Calculated properties

We ran SevenNet-0 (machine-learned potential) on orthorhombic CdK2Sn (Cmcm) and found that its lowest optical phonon at the zone centre (negative if imaginary) is 37.80 cm⁻¹.
We ran Stillinger-Weber (force field) on tetragonal CdHgTe4Zn2 (I-4) and found that its lowest optical phonon at the zone centre (negative if imaginary) is 68.68 cm⁻¹.
When rhombohedral S5TeZn6 (R3) is calculated with Stillinger-Weber (force field), the lowest optical phonon at the zone centre (negative if imaginary) is 86.35 cm⁻¹.
When monoclinic C14H24N2NiO15P4 (C2/c) (under 2 GPa pressure) is calculated with rVV10, the lowest optical phonon at the zone centre (negative if imaginary) is 52.35 cm⁻¹.
We ran rVV10 on orthorhombic C6H2I2N2O (P2_12_12_1) and found that its lowest optical phonon at the zone centre (negative if imaginary) is 14.55 cm⁻¹.
We ran PBEsol on tetragonal Ge2Hf2Ti (P4/mbm) and found that its lowest optical phonon at the zone centre (negative if imaginary) is 86.97 cm⁻¹.
We ran SevenNet-0 (machine-learned potential) on MgSc2SiSe6 (R-3) and found that its lowest optical phonon at the zone centre (negative if imaginary) is 77.73 cm⁻¹.
We ran PBEsol on La2Ag2Cu (C2/m) and found that its lowest optical phonon at the zone centre (negative if imaginary) is 40.63 cm⁻¹.
We ran MACE-MPA-0 (machine-learned potential) on cubic SeTiZr3 (Pm-3m) and found that its lowest optical phonon at the zone centre (negative if imaginary) is -94.71 cm⁻¹.
We ran PET-MAD-S 1.6 (machine-learned potential) on orthorhombic Cu2SiSrTe4 (I222) and found that its lowest optical phonon at the zone centre (negative if imaginary) is -44.97 cm⁻¹.
We ran PBEsol on tetragonal Mg2SeTe3Zn2 (P-4m2) and found that its lowest optical phonon at the zone centre (negative if imaginary) is 36.54 cm⁻¹, its onset of strong absorption (10 per μm) is 2.494 eV, its reflectance at 589 nm is 25.65 %, its refractive index at 589 nm is 3.039, its extinction coefficient at 589 nm is 0.190 and its refractive index at 193 nm is 1.620.
We ran SevenNet-0 (machine-learned potential) on V4NiGaC2 (P-6m2) and found that its lowest optical phonon at the zone centre (negative if imaginary) is 65.24 cm⁻¹.
When Mg4Se2STe (I-42m) is calculated with PET-OMat-S (machine-learned potential), the lowest optical phonon at the zone centre (negative if imaginary) is 70.14 cm⁻¹.
When triclinic NiPdSn6 (P-1) is calculated with PBEsol, the lowest optical phonon at the zone centre (negative if imaginary) is 23.57 cm⁻¹.
When hexagonal Ag2CuGa3Y3 (P-62m) is calculated with PET-MAD-S 1.6 (machine-learned potential), the lowest optical phonon at the zone centre (negative if imaginary) is 73.92 cm⁻¹.
We ran rVV10 on orthorhombic ClH3Pb (Cmc2_1) and found that its lowest optical phonon at the zone centre (negative if imaginary) is 23.61 cm⁻¹.